First-principles data

MVS run on silver gallium telluride (Amm2, no. 38), uniaxially strained by -2.4% along [010] finished: density of states within about 0.4 eV of the Fermi level = 0.165 states/eV per atom